interstitial-type Ga defect near the boundary of non-crystalline HfO₂ on non-crystalline In₃GaZn₂O₈, 0.0 Å into the amorphous In3GaZn2O8 from interface 2, bonded to 4 O at charge +3, bonded to 1 Ga + 3 O at charge +1 / r²SCAN (remark: one site in one model; one charge is only metastable; the glass itself may hold the carrier; includes a wider rearrangement of the stack; not converged with the cell's size; the same calculation in HSE06 missed its lab check) / transition level above valence band of amorphous In3GaZn2O8 (+2/+1): 1.40 eV
substitutional Al on an In site near the amorphous Al₂O₃/amorphous In₃GaZn₂O₈ interface, 5-coordinated site (all O) in amorphous Al₂O₃, 0.1 Å away from interface 1 / HSE06 (remark: one site in one model; involves a charge at which the stack's own anions bond to each other; this method missed its lab check) / transition level above valence band of amorphous In3GaZn2O8 (+2/0): 1.02 eV / transition level below conduction band of amorphous In3GaZn2O8 (+2/0): 1.25 eV / transition level above valence band of amorphous Al2O3 (+2/0): 0.85 eV / transition level below conduction band of amorphous Al2O3 (+2/0): 4.59 eV